Calculated properties

PBEsol + Landauer transport run on H impurity at the bcc W Σ9 (114)[1-10] symmetric tilt GB, interstitial solute, N/A = 4.69 nm⁻² (remark: the same calculation in r2SCAN missed its lab check on pure metals' clean boundaries; the functionals differ widely on the added resistance; may not be converged) finished: specific resistance added to the clean boundary's = 0.050 fΩ m², specific resistance = 1.27 fΩ m², mean electron reflection probability = 54.7 %, Landauer conductance per area = 0.4308 ×10¹⁵ S/m²